Simulation summary

## a shorted capacitor of polar (Pca21) Hf0.5Zr0.5O2 (001) between Ti-ended TiN(111) electrodes, 8 cation planes thick, ordered alloy, at +2% biaxial strain, rock-salt TiN strained to fit the film, abrupt single-domain model, polarization counted from cubic fluorite, at the interface that the polarization points toward
r²SCAN+rVV10 results
remark: not checked against measurements; the film reconstructed here
density of atomic contacts across the interface between film-side O and electrode-side Ti: 21.8 per nm²
d_min(O_film–Ti_electrode): 2.04 Å
mean separation of film O and electrode Ti atoms in contact across the interface: 2.17 Å
density of atomic contacts across the interface between film-side Zr and electrode-side Ti: 12.1 per nm²
d_min(Zr_film–Ti_electrode): 2.82 Å
mean separation of film Zr and electrode Ti atoms in contact across the interface: 3.20 Å

## shorted FeCAP made of (001)-oriented Pca21 ZrO2 and (111)-oriented, titanium-terminated TiN electrodes, 4 cation planes thick, rock-salt TiN strained to fit the film, abrupt single-domain model, polarization counted from cubic fluorite, polarity named as it started, at the interface that the polarization points toward
r²SCAN+rVV10 results
remark: not checked against measurements; the film distorted out of its phase; the film reconstructed here
density of atomic contacts across the interface between film-side O and electrode-side Ti: 22.5 per nm²
d_min(O_film–Ti_electrode): 2.03 Å
mean separation of film O and electrode Ti atoms in contact across the interface: 2.16 Å
density of atomic contacts across the interface between film-side Zr and electrode-side Ti: 22.5 per nm²
d_min(Zr_film–Ti_electrode): 2.74 Å
mean separation of film Zr and electrode Ti atoms in contact across the interface: 3.23 Å

## FE PbTiO3 (tetragonal, P4mm, (001) orientation) contacted on both sides by TiN(001) electrodes shorted together, 17 cation planes thick, ending in PbO, rock-salt TiN strained to fit the film, abrupt single-domain model, at the interface that the polarization points away from
r²SCAN+rVV10 results
remark: not checked against measurements; the electrode is strained by up to 8.1%
density of atomic contacts across the interface between film-side O and electrode-side Ti: 6.6 per nm²
d_min(O_film–Ti_electrode): 1.77 Å
mean separation of film O and electrode Ti atoms in contact across the interface: 1.77 Å
density of atomic contacts across the interface between film-side Pb and electrode-side Ti: 33.2 per nm²
d_min(Pb_film–Ti_electrode): 3.31 Å
mean separation of film Pb and electrode Ti atoms in contact across the interface: 3.58 Å

## hexagonal wurtzite Zn0.67Mg0.33O(0001) slab between the N-terminated (111) surfaces of two TiN electrodes shorted together, single-domain film 8 cation planes thick, atomically sharp contacts, less abundant cation ordered in zigzag chains, rock-salt TiN strained to match the film, interface at the tail of the polarization vector
r²SCAN+rVV10 results
remark: not checked against measurements; the electrode is strained by up to 6.1%; an electrode reconstructed
density of atomic contacts across the interface between film-side O and electrode-side Ti: 11.0 per nm²
d_min(O_film–Ti_electrode): 2.00 Å
mean separation of film O and electrode Ti atoms in contact across the interface: 2.13 Å
density of atomic contacts across the interface between film-side Zn and electrode-side Ti: 7.3 per nm²
d_min(Zn_film–Ti_electrode): 2.76 Å
mean separation of film Zn and electrode Ti atoms in contact across the interface: 2.79 Å